Computed values

Task: estimate the r2SCAN result for Cu2Zn2O3 (Cmc21).
Answer: density 6.02 g/cm³, energy above competing phases 95 meV/atom and cohesive energy 3.81 eV/atom